DFT results

Q: What does DFT-r2SCAN give for LaCrOSe₂ [C2/m]?
A: The closest Cr–O contact distance is 1.99 Å, the closest La–O contact distance is 2.39 Å and the closest Cr–Se contact distance is 2.55 Å.

Task: estimate the DFT-r2SCAN result for RbK₂RuO₄ [I4̄].
Answer: closest Ru–O contact distance 1.82 Å, closest K–O contact distance 2.59 Å and closest Rb–O contact distance 2.74 Å

Q: What does DFT-r2SCAN give for LaN₂ [C2/c]?
A: The NN N–N separation is 1.29 Å and the closest La–N contact distance is 2.38 Å.

Task: estimate the DFT-r2SCAN result for Sr₂Ga₃ [Fdd2].
Answer: NN Ga–Ga separation 2.68 Å and closest Sr–Ga contact distance 3.22 Å

Q: What does r2SCAN+rVV10 give for C₅H₄ClNO [Fdd2]?
A: The closest H–O contact distance is 1.01 Å, the closest C–H contact distance is 1.08 Å, the closest C–N contact distance is 1.32 Å, the closest C–O contact distance is 1.33 Å and the closest C–Cl contact distance is 1.73 Å.

Task: estimate the DFT-r2SCAN result for ordered Zn₂Ga₀.₅Al₀.₅ [F4̄3m].
Answer: NN Zn–Zn separation 2.55 Å, closest Zn–Al contact distance 2.99 Å and closest Zn–Ga contact distance 2.99 Å

Q: What does DFT-r2SCAN give for La2Cu4InGa3 [P-4m2]?
A: The closest Cu–Ga contact distance is 2.44 Å, the closest Cu–In contact distance is 2.61 Å and the closest La–Cu contact distance is 3.24 Å.

Q: What does DFT-r2SCAN give for LaIrAl₂ [Cmcm]?
A: The closest Ir–Al contact distance is 2.56 Å and the closest La–Ir contact distance is 2.92 Å.

Q: What does DFT-r2SCAN give for Bi3ScTi3O12 [Pc]?
A: The closest Ti–O contact distance is 1.75 Å, the closest Sc–O contact distance is 2.06 Å and the closest Bi–O contact distance is 2.20 Å.

Q: What does DFT-r2SCAN give for Y₂RuZn₂ [C2/m]?
A: The closest Ru–Zn contact distance is 2.53 Å, the NN Zn–Zn separation is 2.57 Å and the closest Y–Ru contact distance is 2.86 Å.

Q: What does DFT-r2SCAN give for Ti₅VSe₁₀ [P1̄]?
A: The closest Ti–Se contact distance is 2.51 Å and the closest V–Se contact distance is 2.58 Å.

Q: What does DFT-r2SCAN give for NaAuH2 [R-3m]?
A: The closest Au–H contact distance is 1.63 Å and the closest Na–H contact distance is 2.28 Å.

Task: estimate the DFT-r2SCAN result for Zr₅BSb₃ [P6₃/mcm].
Answer: closest Zr–B contact distance 2.45 Å, NN Zr–Zr separation 2.89 Å and closest Zr–Sb contact distance 2.95 Å

Q: What does DFT-r2SCAN give for Na₃Cu₃Sb₂ [R3̄m]?
A: The closest Cu–Sb contact distance is 2.53 Å and the closest Na–Sb contact distance is 3.11 Å.

Task: estimate the r2SCAN+U+rVV10 result for MnH2I4 [P-1].
Answer: closest H–I contact distance 1.66 Å and closest Mn–I contact distance 2.86 Å

Task: estimate the DFT-r2SCAN result for W₂MoMnB₄ [Pmm2].
Answer: NN B–B separation 1.84 Å, closest Mn–B contact distance 2.23 Å, closest W–B contact distance 2.29 Å and closest Mo–B contact distance 2.31 Å

Task: estimate the DFT-r2SCAN result for SrPdPtP [Imm2].
Answer: closest Pt–P contact distance 2.29 Å, closest Pd–P contact distance 2.35 Å and closest Sr–P contact distance 3.16 Å

Q: What does DFT-r2SCAN give for Na₂Pb₃ZrS₆ [C2/m]?
A: The closest Zr–S contact distance is 2.59 Å, the closest Pb–S contact distance is 2.84 Å and the closest Na–S contact distance is 2.87 Å.

Task: estimate the DFT-r2SCAN result for La₆PdCu [I4/mmm].
Answer: closest La–Cu contact distance 3.18 Å, closest La–Pd contact distance 3.18 Å and NN La–La separation 3.51 Å

Task: estimate the r2SCAN+rVV10 result for Sr₈Pd₂N [C2/m].
Answer: closest Sr–N contact distance 2.60 Å and closest Sr–Pd contact distance 3.06 Å

Task: estimate the DFT-r2SCAN result for CaHfNi₁₀ [Pmmm].
Answer: NN Ni–Ni separation 2.33 Å, closest Hf–Ni contact distance 2.67 Å and closest Ca–Ni contact distance 2.80 Å

Q: What does DFT-r2SCAN give for Sm₁₁Ni₄In₉ [Cmmm]?
A: The closest Sm–Ni contact distance is 2.78 Å, the closest Ni–In contact distance is 2.96 Å and the closest Sm–In contact distance is 3.19 Å.

Q: What does DFT-r2SCAN give for CaPdAuGe₂ [I4̄m2]?
A: The NN Ge–Ge separation is 2.47 Å, the closest Au–Ge contact distance is 2.55 Å, the closest Pd–Ge contact distance is 2.55 Å and the closest Ca–Ge contact distance is 3.33 Å.

Task: estimate the DFT-r2SCAN result for Mo₃Fe₈Ru [P3m1].
Answer: NN Fe–Fe separation 2.35 Å, closest Fe–Ru contact distance 2.75 Å and closest Mo–Fe contact distance 2.78 Å